| crystal | symmetry | system | functional | remark | E_surf [J m-2] |
|---|---|---|---|---|---|
| (001)-oriented ScPt5Si surface | P4/mmm, tetragonal | - | r²SCAN | - | 1.97 |
| (101)-oriented ZnTaO3 surface | P-1, triclinic | - | r²SCAN | - | 0.74 |
| (110)-oriented Sr2ZnO3 surface | Cmc2_1, orthorhombic | - | r²SCAN | - | 0.73 |
| (230)-oriented Na2ZnSnO4 surface | Pc, monoclinic | - | r2SCAN+rVV10 | perhaps lowered by a distortion | 0.84 |
| Hf4TiN4 | I4/m | (001) surface | r²SCAN | - | 1.64 |
| (031)-oriented CaTi2SnO6 surface | Amm2, orthorhombic | - | r²SCAN | - | 1.04 |
| (013)-oriented ZrFeIr surface | Imma, orthorhombic | - | r²SCAN | - | 2.38 |
| (103)-oriented FeCo3Al2 surface | P4/mmm, tetragonal | - | r²SCAN | - | 2.45 |
| (10-10)-oriented Ti2Ta3Mo4 surface | P-3m1, trigonal | - | r²SCAN | - | 2.86 |
| Ca3NiTi8F40 | P1 | (001) surface | GGA-PBEsol | may be polar | 0.22 |
| (001)-oriented Ca7Ge3N2 surface | I4/mmm, tetragonal | - | r²SCAN | - | 0.39 |
| Na3Ag3W2O6F6 | R-3 | (0001) surface | r2SCAN+rVV10 | may be polar | 0.90 |
| CaFe2O4 | Pnma | (110) surface | r2SCAN+U+rVV10 | - | 1.59 |
| Zr2Cu2Al | Cmmm | (010) surface | r²SCAN | - | 1.90 |
| (001)-oriented Ag2HgSiSeS3 surface | Cm, monoclinic | - | r2SCAN+rVV10 | may be polar | 1.05 |
| (311)-oriented cubic Laves phase SrPd2 surface | Fd-3m, cubic | - | r²SCAN | - | 1.07 |
| (112)-oriented Ni2As surface | Cmc2_1, orthorhombic | no spin | r²SCAN | - | 1.27 |
| (01-15)-oriented La2MgAl3 surface | R-3m, rhombohedral | - | r2SCAN+rVV10 | - | 1.28 |
| GdMgNi4 | F-43m | (211) surface | r²SCAN | - | 1.84 |
| (01-13)-oriented Ni25Si9 surface | P-3, trigonal | no spin | r²SCAN | - | 2.32 |
| (10-2)-oriented Mg4Ti5OsO16 surface | P1, triclinic | - | r²SCAN | may be polar | 1.22 |
| (111)-oriented Heusler ScPd2In surface | Fm-3m, cubic | - | r²SCAN | - | 1.48 |
| (001)-oriented Mg24Zn4Ni3SnO32 surface | I4/mmm, tetragonal | - | r²SCAN | - | 2.11 |
| (221)-oriented Ta6ReAu surface | Pm-3, cubic | - | r2SCAN+rVV10 | - | 3.30 |
| (10-12)-oriented EuMg2As2 surface | P-3m1, trigonal | - | r²SCAN | - | 0.80 |
| (114)-oriented ZrTaRu2 surface | P4/mmm, tetragonal | - | r²SCAN | - | 2.31 |
| Zr3AsTe3 | P63/m | (20-21) surface | GGA-PBEsol | - | 0.86 |
| (101)-oriented Ti6Ge5 surface | Ibam, orthorhombic | - | r²SCAN | - | 1.71 |
| (10-10)-oriented Sc4SnN3 surface | P6_3/mmc, hexagonal | - | r²SCAN | - | 1.45 |
| (001)-oriented La16IrSi11 surface | P-4, tetragonal | - | r²SCAN | - | 1.00 |
| (331)-oriented Cs2LiSbCl6 surface | Fm-3m, cubic | - | r2SCAN+rVV10 | - | 0.29 |
| (10-11)-oriented CaFe2I8 surface | P-3m1, trigonal | - | r²SCAN | - | 0.09 |